Compound; Symmetry; System; Theory; Remark; Result
Br₁₀Cl₂Cs₃Ir₂Rb; Pmm2, orthorhombic; under 4 GPa pressure; r²SCAN; doubtful: the average over energy may be far from the value at the Fermi level itself, and can even change the other way; spin polarisation near the Fermi level -46.43 %
Cr₅Fe₃Mn₃Si₅; R3m, rhombohedral; -1.5% equibiaxial strain in (0001); r²SCAN; doubtful; "spin polarisation near the Fermi level -80.10 %; largest spin moment on one atom 3.143 μB; energy relative to the unstrained cell -124.4 meV/atom; mean in-plane stress, positive in tension -5.715 GPa"
CuHf₅Mn₄; P4/mmm, tetragonal; under uniaxial strain of +2.4% in the [110] direction; GGA-PBEsol; -; "spin polarisation near the Fermi level -36.25 %; uniaxial stress, positive in tension 3.331 GPa"
Al₃Co₂Fe₂Si; P4/mmm, tetragonal; under uniaxial strain of +2% in the [001] direction; GGA-PBEsol; -; "spin polarisation near the Fermi level -30.73 %; largest spin moment on one atom 0.442 μB; energy relative to the unstrained cell 3.238 meV/atom; uniaxial stress, positive in tension 4.635 GPa"
NaS₂V; R3m, rhombohedral; -; r²SCAN; not the ground state; spin polarisation near the Fermi level 100 %
Au₄CoZr₅; P4/mmm, tetragonal; -; GGA-PBEsol; -; spin polarisation near the Fermi level 1.97 %
BiErZr; P4/nmm, tetragonal; under 3 GPa pressure; HSE; -; "spin polarisation near the Fermi level -76.47 %; largest spin moment on one atom 2.274 μB"
Fe₉Ge; C2/m, monoclinic; under uniaxial strain of +1.6% in the [001] direction; GGA-PBEsol; -; "spin polarisation near the Fermi level -6.11 %; largest spin moment on one atom 2.416 μB; energy relative to the unstrained cell 2.908 meV/atom; uniaxial stress, positive in tension 4.910 GPa"